DFT results

According to r2SCAN, tetragonal manganese aluminum (P4/nmm) has a Mn–Al nearest-neighbor distance of 2.62 Å.

At the r2SCAN level, orthorhombic Al4PtLa (Cmcm) shows a Pt–Al nearest-neighbor distance of 2.42 Å, a nearest-neighbour spacing d(Al–Al) of 2.67 Å and a La–Al nearest-neighbor distance of 3.03 Å.

At the r2SCAN level, hexagonal Sn2Ni3Ba (P6_3/mmc) shows a Ni–Sn nearest-neighbor distance of 2.49 Å, a nearest-neighbour spacing d(Ni–Ni) of 2.61 Å and a Ba–Sn nearest-neighbor distance of 3.48 Å.

At the r2SCAN level, tetragonal Sn3Mg (I4/mmm) shows a Mg–Sn nearest-neighbor distance of 3.22 Å and a nearest-neighbour spacing d(Sn–Sn) of 3.22 Å.